Relaxed structures from a DFT study of O on C's site at the Si core of the Frank partial of vacancy type in SiC (P63mc)

They can include metastable forms and reference structures, such as a clean host or a free molecule. Learned potentials proposed many of the starting structures, and made any amorphous part.

The defect in the dipole's cell (C359OSi360, charge +1, net moment 1 μB), relaxed in r2SCAN:
720
Lattice="15.9459 -19.0004 0.0069 16.0182 19.0004 0.1043 0 0 12.3107" pbc="T T T"
Si 19.472 -8.434 0.045
C 14.194 -6.487 0.046
C 19.479 -6.543 0.065
Si 15.978 -5.931 0.062
Si 21.232 -5.867 0.069
C 16.027 -4.059 0.095
C 21.245 -3.991 0.084
C 10.707 -3.707 0.063
Si 17.786 -3.442 0.098
Si 12.545 -3.337 0.097
C 17.866 -1.566 0.132
Si 21.33 -0.962 0.103
Si 16.122 -0.938 0.146
Si 19.443 1.552 0.143
C 8.989 2.865 0.117
C 19.508 3.391 0.14
Si 10.732 3.746 0.149
Si 16.029 4.059 0.143
C 10.689 5.605 0.113
Si 7.117 5.747 0.064
C 21.282 5.822 0.115
C 16.011 5.929 0.118
Si 12.456 6.376 0.115
Si 17.77 6.569 0.112
C 7.127 7.656 0.063
C 12.468 8.254 0.094
C 17.769 8.459 0.09
Si 10.659 8.683 0.085
Si 15.991 9.078 0.09
C 10.662 10.566 0.065
C 12.69 -1.511 0.177
Si 10.977 -0.87 0.228
C 16.121 0.928 0.176
Si 14.382 1.55 0.197
C 14.294 3.41 0.155
Si 21.265 3.962 0.158
C 11.043 0.918 0.287
Si 9.221 1.024 0.394
Si 6.354 0.231 1.222
C 4.491 -0.357 1.347
C 7.996 -3.318 1.405
C 2.626 -2.902 1.448
Si 4.455 -2.306 1.419
Si 0.791 0.325 1.431
C 25.274 0.468 1.435
C 16.784 -16.752 1.474
C 18.619 -14.199 1.52
C 13.237 -14.034 1.506
Si 15.036 -13.485 1.515
Si 20.407 -13.517 1.547
C 15.043 -11.567 1.542
C 9.731 -11.098 1.522
Si 13.288 -10.819 1.536
C 7.944 -8.389 1.503
Si 11.513 -8.146 1.538
C 6.163 -5.676 1.478
Si 7.968 -5.224 1.463
C 30.893 -0.305 1.549
Si 27.2 0.533 1.515
C 6.349 2.286 1.478
Si 2.666 2.879 1.471
C 20.402 -11.586 1.572
Si 18.608 -10.995 1.56
C 18.598 -9.093 1.578
C 13.265 -8.928 1.553
C 23.923 -8.744 1.599
Si 16.829 -8.455 1.574
Si 22.117 -8.303 1.593
C 16.844 -6.563 1.598
C 22.115 -6.431 1.605
C 11.518 -6.264 1.555
Si 18.609 -5.935 1.607
Si 13.337 -5.832 1.587
Si 23.863 -5.705 1.598
C 18.647 -4.054 1.631
C 13.395 -3.982 1.631
C 23.836 -3.878 1.595
Si 15.178 -3.42 1.64
Si 20.395 -3.397 1.627
Si 9.814 -3.011 1.605
Si 25.491 -2.967 1.589
C 29.108 -2.932 1.575
Si 24.221 -1.084 1.567
C 27.374 2.526 1.578
Si 29.197 3.03 1.584
Si 8.037 3.308 1.629
Si 23.909 3.805 1.597
C 8.029 5.219 1.616
C 23.936 5.644 1.605
C 18.647 5.921 1.65
Si 25.762 6.007 1.612
Si 9.776 6.098 1.643
Si 20.419 6.501 1.646
C 9.796 7.983 1.626
Si 7.981 8.376 1.604
C 15.123 8.422 1.632
C 20.42 8.382 1.623
Si 23.995 8.723 1.613
Si 13.328 8.942 1.629
Si 18.656 9.075 1.625
C 13.319 10.842 1.608
C 18.642 10.972 1.607
Si 11.51 11.3 1.602
Si 22.201 11.415 1.604
Si 16.858 11.632 1.605
C 11.495 13.217 1.591
C 16.84 13.554 1.586
Si 13.218 14.089 1.585
Si 18.638 14.173 1.579
Si 14.972 16.756 1.562
C 15.275 -1.554 1.685
C 20.496 -1.503 1.654
Si 13.545 -0.916 1.714
Si 18.719 -0.944 1.673
C 13.568 0.926 1.746
C 18.729 0.923 1.703
Si 16.959 1.564 1.706
C 11.68 3.321 1.7
C 22.116 3.301 1.696
C 16.902 3.436 1.682
Si 13.409 3.991 1.689
Si 18.644 4.05 1.684
C 13.372 5.841 1.658
Si 15.124 6.537 1.653
C 9.948 -1.18 1.796
Si 11.826 1.507 1.801
C 8.763 -0.069 2.042
Si 22.429 1.528 2.112
C 7.281 -0.56 2.608
Si 7.178 -2.51 2.899
Si 3.566 0.306 2.92
C 14.047 -16.689 3.015
Si 15.879 -16.095 3.019
C 15.917 -14.17 3.05
Si 8.846 -7.848 3.042
C 8.831 -5.95 3.019
Si 5.311 -4.948 3.009
C 5.344 -3.004 2.969
C 1.718 -0.324 2.96
Si 24.593 1.287 2.978
C 3.587 2.238 3.001
Si 5.405 2.909 3.026
Si 17.716 -13.554 3.063
Si 12.396 -13.285 3.05
C 17.718 -11.634 3.092
C 12.389 -11.375 3.073
Si 15.944 -10.967 3.086
Si 21.264 -10.884 3.119
Si 10.64 -10.565 3.064
C 15.935 -9.071 3.106
C 21.252 -8.993 3.126
C 10.6 -8.676 3.071
Si 14.178 -8.365 3.099
Si 19.472 -8.433 3.123
Si 24.797 -8.038 3.139
C 14.195 -6.486 3.124
C 19.48 -6.542 3.143
C 24.797 -6.163 3.135
Si 15.98 -5.93 3.14
Si 21.233 -5.861 3.145
Si 10.659 -5.571 3.093
Si 26.52 -5.264 3.134
C 10.707 -3.707 3.141
Si 22.992 -3.312 3.14
C 26.487 -3.328 3.127
Si 28.161 -2.33 3.111
C 23.161 -1.411 3.126
C 28.072 -0.266 3.069
Si 29.97 0.358 3.089
C 24.746 3.122 3.126
Si 26.581 3.35 3.13
C 5.384 4.873 3.078
C 26.618 5.266 3.146
Si 7.117 5.747 3.142
C 7.127 7.656 3.14
C 10.662 10.566 3.143
C 21.303 10.844 3.145
C 15.975 10.98 3.148
Si 14.174 11.553 3.144
Si 19.538 11.586 3.143
C 14.147 13.495 3.127
C 19.527 13.505 3.122
Si 15.928 14.188 3.122
C 15.902 16.117 3.103
Si 17.727 16.751 3.089
C 16.03 -4.058 3.173
C 21.249 -3.984 3.16
Si 17.791 -3.439 3.178
Si 12.545 -3.337 3.174
C 17.875 -1.563 3.209
Si 16.13 -0.938 3.223
Si 21.367 -0.916 3.222
C 16.138 0.928 3.247
C 8.989 2.865 3.194
C 14.297 3.409 3.231
C 19.499 3.418 3.221
Si 10.732 3.746 3.226
Si 21.255 3.98 3.229
Si 16.033 4.057 3.222
C 10.689 5.605 3.19
C 21.284 5.838 3.184
C 16.013 5.928 3.194
Si 23.081 6.331 3.152
Si 12.456 6.376 3.192
Si 17.772 6.568 3.188
C 23.078 8.202 3.152
C 12.467 8.254 3.172
C 17.77 8.459 3.166
Si 10.658 8.683 3.163
Si 21.323 8.955 3.158
Si 15.992 9.078 3.167
C 12.689 -1.511 3.254
Si 10.977 -0.871 3.305
Si 14.392 1.55 3.27
Si 19.55 1.556 3.27
C 11.042 0.918 3.364
C 21.27 0.905 3.367
Si 9.221 1.024 3.471
Si 6.353 0.231 4.3
C 4.491 -0.357 4.425
Si 7.968 -5.224 4.54
C 7.996 -3.318 4.483
C 2.626 -2.902 4.526
Si 4.455 -2.306 4.497
Si 0.792 0.325 4.51
C 25.31 0.45 4.515
Si 2.666 2.879 4.549
C 16.785 -16.751 4.552
C 18.619 -14.199 4.598
C 13.24 -14.032 4.585
Si 15.038 -13.484 4.594
Si 20.407 -13.517 4.624
C 15.045 -11.566 4.621
C 20.402 -11.586 4.65
C 9.733 -11.094 4.6
Si 18.608 -10.995 4.638
Si 13.29 -10.817 4.616
C 13.266 -8.927 4.632
C 7.944 -8.386 4.581
Si 11.513 -8.145 4.617
C 11.518 -6.264 4.633
C 6.163 -5.675 4.556
Si 24.239 -1.101 4.642
C 30.896 -0.305 4.629
Si 27.222 0.532 4.6
C 6.349 2.286 4.556
Si 14.973 16.756 4.64
C 18.598 -9.094 4.655
C 23.924 -8.743 4.677
Si 16.829 -8.456 4.652
Si 22.117 -8.304 4.669
C 16.843 -6.566 4.676
C 22.115 -6.432 4.68
Si 18.607 -5.938 4.685
Si 13.337 -5.832 4.665
Si 23.865 -5.71 4.677
C 18.644 -4.063 4.709
C 13.396 -3.982 4.708
C 23.842 -3.888 4.676
Si 15.178 -3.419 4.717
Si 20.392 -3.406 4.712
Si 9.814 -3.011 4.683
Si 25.498 -2.977 4.674
C 29.109 -2.932 4.653
C 20.49 -1.546 4.745
C 27.382 2.528 4.659
Si 29.201 3.032 4.665
Si 8.037 3.308 4.707
Si 23.898 3.81 4.676
C 8.029 5.219 4.693
C 23.94 5.652 4.68
C 13.373 5.841 4.735
C 18.645 5.927 4.73
Si 25.764 6.012 4.688
Si 9.776 6.098 4.721
Si 15.125 6.537 4.73
Si 20.418 6.504 4.722
C 9.796 7.983 4.704
Si 7.981 8.376 4.681
C 15.124 8.422 4.709
C 20.42 8.385 4.7
Si 23.996 8.726 4.691
Si 13.328 8.942 4.707
Si 18.656 9.075 4.702
C 13.319 10.842 4.686
C 18.641 10.973 4.685
Si 11.51 11.3 4.679
Si 22.201 11.415 4.682
Si 16.858 11.633 4.683
C 11.494 13.218 4.668
C 16.84 13.555 4.664
Si 13.217 14.089 4.663
Si 18.637 14.173 4.657
C 15.277 -1.554 4.759
Si 13.547 -0.916 4.789
Si 18.731 -0.938 4.754
C 13.571 0.926 4.818
C 18.703 0.927 4.795
Si 16.961 1.562 4.79
C 11.68 3.321 4.776
C 16.899 3.437 4.762
C 22.109 3.351 4.766
Si 13.409 3.99 4.766
Si 18.643 4.055 4.759
C 9.948 -1.18 4.873
Si 11.828 1.507 4.875
Si 22.197 1.506 4.953
C 8.763 -0.069 5.119
C 7.281 -0.56 5.686
C 5.344 -3.004 6.047
Si 7.178 -2.51 5.977
C 1.717 -0.324 6.039
Si 3.566 0.306 5.998
Si 24.499 1.274 5.976
C 14.047 -16.689 6.095
Si 15.879 -16.096 6.098
C 15.917 -14.17 6.129
Si 17.716 -13.555 6.141
Si 12.388 -13.293 6.128
C 12.385 -11.381 6.15
Si 10.639 -10.565 6.142
Si 8.846 -7.848 6.12
C 8.831 -5.95 6.098
Si 5.311 -4.948 6.087
C 3.587 2.238 6.079
Si 5.405 2.909 6.104
C 17.718 -11.635 6.17
Si 15.944 -10.968 6.165
Si 21.265 -10.884 6.197
C 15.935 -9.072 6.184
C 21.252 -8.994 6.204
C 10.6 -8.676 6.15
Si 14.177 -8.365 6.178
Si 19.472 -8.435 6.2
Si 24.798 -8.04 6.218
C 14.194 -6.487 6.202
C 19.479 -6.546 6.22
C 24.798 -6.167 6.216
Si 15.979 -5.931 6.218
Si 21.234 -5.868 6.224
Si 10.659 -5.571 6.172
Si 26.521 -5.267 6.215
C 21.251 -3.999 6.241
C 10.707 -3.707 6.218
Si 22.99 -3.319 6.215
C 26.492 -3.335 6.211
Si 28.162 -2.333 6.19
C 23.156 -1.42 6.198
C 28.073 -0.267 6.151
Si 29.969 0.358 6.17
C 24.707 3.095 6.197
Si 26.556 3.33 6.206
C 5.384 4.873 6.156
C 26.606 5.251 6.223
Si 7.118 5.747 6.22
Si 23.079 6.333 6.227
C 7.127 7.656 6.218
C 23.078 8.204 6.229
C 12.468 8.254 6.249
C 17.769 8.461 6.245
Si 10.659 8.682 6.24
Si 21.323 8.955 6.236
Si 15.991 9.079 6.244
C 10.663 10.565 6.22
C 21.303 10.844 6.223
C 15.974 10.981 6.225
Si 14.174 11.553 6.222
Si 19.537 11.586 6.22
C 14.146 13.495 6.205
C 19.527 13.505 6.2
Si 15.928 14.188 6.2
C 15.901 16.118 6.182
Si 17.727 16.751 6.167
C 16.028 -4.059 6.25
Si 17.789 -3.44 6.253
Si 12.545 -3.336 6.251
C 17.869 -1.566 6.285
C 12.689 -1.511 6.329
Si 16.128 -0.937 6.299
Si 21.358 -0.919 6.293
C 16.123 0.929 6.325
Si 19.539 1.55 6.349
Si 14.386 1.55 6.348
C 8.989 2.865 6.271
C 14.294 3.41 6.309
C 19.497 3.419 6.299
Si 10.733 3.746 6.303
Si 21.255 3.987 6.299
Si 16.03 4.057 6.297
C 10.689 5.605 6.267
C 21.281 5.846 6.263
C 16.012 5.929 6.272
Si 12.457 6.376 6.269
Si 17.77 6.571 6.265
Si 10.977 -0.87 6.382
C 11.042 0.918 6.439
C 21.275 0.911 6.439
Si 9.221 1.024 6.548
Si 6.354 0.231 7.378
C 4.491 -0.357 7.502
C 16.784 -16.752 7.631
C 6.163 -5.676 7.633
Si 7.968 -5.224 7.618
C 7.996 -3.318 7.561
C 2.626 -2.902 7.603
Si 4.455 -2.306 7.575
Si 0.79 0.325 7.59
C 25.257 0.461 7.564
C 6.349 2.286 7.633
Si 2.666 2.878 7.627
C 18.619 -14.199 7.676
C 13.235 -14.036 7.662
Si 15.034 -13.487 7.672
Si 20.407 -13.517 7.702
C 15.042 -11.568 7.698
C 20.402 -11.586 7.728
C 9.731 -11.098 7.677
Si 18.608 -10.996 7.716
Si 13.287 -10.821 7.694
C 18.598 -9.095 7.733
C 13.265 -8.929 7.71
Si 16.828 -8.458 7.73
C 7.944 -8.388 7.66
Si 22.118 -8.306 7.748
Si 11.513 -8.147 7.696
C 11.517 -6.265 7.711
Si 13.336 -5.832 7.743
C 29.107 -2.932 7.734
Si 24.227 -1.105 7.711
C 30.892 -0.305 7.71
Si 27.19 0.533 7.667
C 27.368 2.522 7.735
Si 29.192 3.028 7.742
Si 23.883 3.802 7.749
C 11.494 13.217 7.748
C 16.84 13.555 7.742
Si 13.217 14.089 7.742
Si 18.638 14.173 7.734
Si 14.971 16.755 7.72
C 23.924 -8.745 7.755
C 16.842 -6.567 7.754
C 22.116 -6.436 7.761
Si 18.606 -5.94 7.762
Si 23.864 -5.712 7.755
C 18.642 -4.066 7.786
C 13.394 -3.983 7.786
C 23.841 -3.89 7.755
Si 15.176 -3.42 7.793
Si 20.39 -3.411 7.785
Si 9.814 -3.011 7.761
Si 25.495 -2.977 7.751
C 15.272 -1.555 7.835
C 20.482 -1.549 7.819
Si 18.722 -0.942 7.825
Si 8.038 3.308 7.785
C 16.894 3.437 7.838
C 22.094 3.354 7.846
Si 13.408 3.991 7.843
Si 18.637 4.056 7.829
C 8.03 5.219 7.771
C 23.934 5.646 7.755
C 13.372 5.841 7.813
C 18.642 5.928 7.808
Si 25.757 6.005 7.764
Si 9.777 6.098 7.798
Si 15.125 6.537 7.807
Si 20.416 6.505 7.798
C 9.797 7.982 7.781
Si 7.982 8.375 7.759
C 15.124 8.422 7.787
C 20.419 8.386 7.779
Si 23.995 8.724 7.769
Si 13.329 8.942 7.784
Si 18.656 9.076 7.78
C 13.319 10.842 7.764
C 18.641 10.973 7.763
Si 11.51 11.299 7.758
Si 22.201 11.414 7.76
Si 16.857 11.633 7.76
Si 13.544 -0.916 7.866
C 13.564 0.926 7.896
C 18.683 0.923 7.871
Si 16.947 1.562 7.862
C 11.679 3.322 7.854
C 9.949 -1.179 7.951
Si 11.824 1.507 7.953
Si 22.165 1.51 8.02
C 8.764 -0.069 8.197
C 7.281 -0.559 8.764
Si 24.469 1.278 9.047
C 5.344 -3.004 9.124
Si 7.178 -2.51 9.055
C 1.718 -0.325 9.116
Si 3.566 0.306 9.075
C 14.04 -16.691 9.171
Si 15.875 -16.097 9.175
C 15.914 -14.172 9.206
Si 17.714 -13.555 9.219
Si 12.384 -13.297 9.205
C 17.717 -11.636 9.248
C 12.383 -11.384 9.228
Si 15.943 -10.969 9.243
Si 10.636 -10.57 9.219
C 10.599 -8.679 9.228
Si 8.846 -7.85 9.198
C 8.831 -5.951 9.175
Si 10.658 -5.571 9.249
Si 5.311 -4.948 9.165
C 28.042 -0.267 9.228
Si 29.957 0.358 9.247
C 3.587 2.238 9.157
Si 5.405 2.908 9.181
C 5.384 4.872 9.234
Si 17.727 16.75 9.245
Si 21.265 -10.885 9.275
C 15.935 -9.073 9.262
C 21.252 -8.994 9.282
Si 14.177 -8.366 9.255
Si 19.472 -8.436 9.278
Si 24.797 -8.039 9.297
C 14.193 -6.488 9.28
C 19.479 -6.546 9.298
C 24.797 -6.165 9.296
Si 15.977 -5.932 9.295
Si 21.233 -5.869 9.301
Si 26.519 -5.267 9.294
C 16.025 -4.06 9.327
C 21.248 -3.999 9.318
C 10.707 -3.707 9.296
Si 17.785 -3.444 9.327
Si 12.545 -3.336 9.329
Si 22.986 -3.319 9.29
C 26.486 -3.334 9.291
Si 28.154 -2.331 9.269
C 23.144 -1.419 9.273
C 8.989 2.865 9.349
C 24.698 3.095 9.27
Si 26.547 3.326 9.281
C 26.601 5.246 9.3
C 10.689 5.605 9.345
Si 7.118 5.747 9.297
C 21.277 5.84 9.344
Si 23.075 6.325 9.303
Si 12.457 6.376 9.347
Si 17.771 6.57 9.344
C 7.127 7.656 9.296
C 23.076 8.198 9.307
C 12.468 8.254 9.327
C 17.77 8.46 9.324
Si 10.659 8.682 9.318
Si 21.322 8.953 9.315
Si 15.991 9.078 9.323
C 10.662 10.565 9.299
C 21.303 10.842 9.302
C 15.974 10.98 9.303
Si 14.174 11.552 9.299
Si 19.538 11.585 9.298
C 14.146 13.494 9.283
C 19.527 13.505 9.277
Si 15.928 14.188 9.278
C 15.902 16.117 9.259
C 17.862 -1.57 9.358
C 12.689 -1.511 9.408
Si 16.12 -0.938 9.374
Si 21.348 -0.925 9.353
C 16.111 0.927 9.399
Si 14.377 1.551 9.424
Si 19.51 1.55 9.412
C 14.293 3.41 9.387
C 19.486 3.416 9.373
Si 10.732 3.746 9.382
Si 21.24 3.984 9.372
Si 16.028 4.059 9.373
C 16.011 5.929 9.351
Si 10.977 -0.87 9.46
C 11.042 0.918 9.519
C 21.236 0.904 9.501
Si 9.221 1.024 9.626
Si 6.354 0.231 10.455
C 7.996 -3.318 10.639
C 4.492 -0.357 10.58
C 16.783 -16.753 10.707
C 13.232 -14.038 10.74
Si 15.032 -13.488 10.749
C 7.943 -8.39 10.737
C 6.163 -5.676 10.711
Si 7.968 -5.224 10.696
C 2.627 -2.902 10.681
Si 4.456 -2.306 10.653
Si 0.789 0.324 10.665
C 25.209 0.482 10.667
C 6.349 2.286 10.711
Si 2.666 2.878 10.704
C 18.619 -14.199 10.753
Si 20.407 -13.518 10.78
C 15.041 -11.569 10.776
C 20.402 -11.586 10.805
C 9.726 -11.105 10.755
Si 18.608 -10.996 10.793
Si 13.285 -10.822 10.771
C 18.597 -9.095 10.811
C 13.265 -8.93 10.787
C 23.923 -8.744 10.833
Si 16.828 -8.458 10.807
Si 22.117 -8.305 10.826
Si 11.513 -8.147 10.772
C 16.841 -6.567 10.831
C 22.115 -6.433 10.839
C 11.517 -6.265 10.788
Si 18.605 -5.941 10.839
Si 13.336 -5.832 10.821
Si 23.862 -5.708 10.835
C 23.835 -3.881 10.835
Si 9.814 -3.011 10.838
Si 25.492 -2.972 10.831
C 29.106 -2.932 10.809
Si 24.216 -1.098 10.782
C 30.89 -0.306 10.783
Si 27.166 0.538 10.754
C 27.362 2.52 10.812
Si 29.188 3.026 10.819
Si 23.881 3.785 10.829
C 8.03 5.219 10.849
C 23.925 5.63 10.834
Si 25.752 5.997 10.843
Si 7.981 8.375 10.837
Si 23.993 8.721 10.846
C 13.319 10.842 10.842
C 18.642 10.972 10.841
Si 11.51 11.299 10.836
Si 22.201 11.414 10.837
Si 16.858 11.632 10.838
C 11.495 13.216 10.825
C 16.841 13.554 10.819
Si 13.217 14.089 10.819
Si 18.638 14.173 10.812
Si 14.971 16.755 10.796
C 18.639 -4.064 10.863
C 13.395 -3.983 10.864
Si 15.176 -3.42 10.872
Si 20.385 -3.416 10.858
C 15.274 -1.554 10.916
C 20.471 -1.546 10.89
Si 18.702 -0.951 10.898
Si 13.544 -0.916 10.946
C 18.657 0.917 10.936
Si 16.923 1.562 10.934
Si 8.037 3.308 10.862
C 11.679 3.321 10.933
C 22.077 3.32 10.927
C 16.894 3.437 10.918
Si 13.408 3.991 10.922
Si 18.639 4.054 10.904
C 13.372 5.841 10.891
C 18.644 5.923 10.89
Si 9.776 6.098 10.876
Si 15.124 6.537 10.886
Si 20.418 6.498 10.881
C 9.797 7.983 10.859
C 15.123 8.422 10.865
C 20.42 8.38 10.859
Si 13.328 8.942 10.862
Si 18.656 9.074 10.859
C 9.949 -1.179 11.029
C 13.566 0.926 10.978
Si 11.825 1.507 11.033
Si 22.159 1.49 11.029
C 8.764 -0.069 11.275
C 7.281 -0.559 11.841
Si 7.178 -2.51 12.132
C 14.043 -16.69 12.247
Si 5.311 -4.948 12.242
C 5.344 -3.004 12.202
C 1.717 -0.325 12.192
Si 3.566 0.306 12.152
Si 24.42 1.265 12.197
C 3.587 2.238 12.234
Si 15.877 -16.097 12.252
C 15.915 -14.171 12.283
Si 17.715 -13.555 12.296
Si 12.382 -13.299 12.283
C 17.718 -11.635 12.325
C 12.381 -11.385 12.306
Si 15.943 -10.968 12.32
Si 10.636 -10.569 12.295
C 15.935 -9.072 12.34
C 10.599 -8.679 12.304
Si 14.177 -8.365 12.332
Si 8.846 -7.85 12.275
C 8.831 -5.951 12.252
Si 10.659 -5.571 12.327
Si 28.158 -2.331 12.344
C 28.054 -0.267 12.3
Si 29.962 0.358 12.321
O 21.062 0.834 12.318
Si 5.405 2.909 12.259
C 5.384 4.872 12.311
C 15.902 16.117 12.336
Si 17.727 16.75 12.322
Si 21.264 -10.884 12.353
C 21.251 -8.993 12.36
Si 24.797 -8.039 12.373
C 24.797 -6.164 12.371
Si 26.521 -5.266 12.37
Si 22.981 -3.311 12.37
C 26.488 -3.333 12.365
C 23.125 -1.375 12.352
C 24.692 3.083 12.351
Si 26.544 3.318 12.359
C 26.598 5.241 12.379
Si 23.078 6.323 12.384
C 23.075 8.196 12.385
Si 21.322 8.953 12.392
C 21.303 10.842 12.379
C 15.974 10.98 12.381
Si 14.174 11.552 12.377
Si 19.538 11.585 12.376
C 14.147 13.494 12.36
C 19.527 13.505 12.355
Si 15.929 14.188 12.355
